Compound & Theory & VBO (Sb2S3 relative to BaTiO3) [eV] & CBO (Sb2S3 relative to BaTiO3) [eV] \\
\hline
Sb2S3 (100)/rhombohedral BaTiO3 (11-20) stack & r2SCAN+rVV10 with HSE06 band edges & 1.71 & -0.170 \\